First-principles data

At the r2SCAN+rVV10 level, S/Si(100), coverage 3.4 S nm⁻², adsorbed on the clean p(2×2) buckled-dimer reconstruction (1.18 nm² cell) (remark: a rebuilt layer, which a real surface needn't reach; from a provisional projection) shows a ⟨ICOHP⟩ of intact Si–Si back bonds, before modification, surface Si sites taking up 2 added S of -5.46 eV and an average back-bond ICOHP to Si after surface modification (unbroken bonds, surface Si with 2 added S) of -5.57 eV. According to r2SCAN+rVV10, the (111) surface of CoSi2, terminated by a Si-Co-Si trilayer and initially bare, after adsorbing 12.8 S per square nanometre (1.10 nm² cell) (remark: a rebuilt layer, which a real surface needn't reach; from a provisional projection) has an average Co-Si back-bond ICOHP before surface modification (bonds that stay intact, surface Co that receives 2 added S) of -1.96 eV and a final-state average ICOHP of the unbroken back bonds to Si of surface Co atoms having 2 added S neighbours of -1.85 eV. According to r2SCAN+rVV10, amorphous Si2N2O with 1.7 NH2/nm², 3.4 OH/nm² and 3.4 NH/nm², after uptake of 5.1 HF/nm² (1.18 nm² cell) (remark: a rebuilt layer, which a real surface needn't reach; from a provisional projection; one patch of a glass that a learned potential made; the starting surface has a lower form) has an average N-Si back-bond ICOHP before surface modification (bonds that stay intact, surface N that receives 1 added H) of -8.20 eV and a final-state average ICOHP of the unbroken back bonds to Si of surface N atoms having 1 added H neighbours of -8.54 eV. According to r2SCAN+rVV10, 4H-SiC(000-1):H (1 ML H on the top C layer) after substitution of 6.1 H nm⁻² by I (0.98 nm² cell) (remark: from a provisional projection; on the hexagonally stacked one of this polytype's two terraces) has an average C-Si back-bond ICOHP before surface modification (bonds that stay intact, surface C that receives 1 added I) of -7.27 eV and a final-state average ICOHP of the unbroken back bonds to Si of surface C atoms having 1 added I neighbours of -7.31 eV.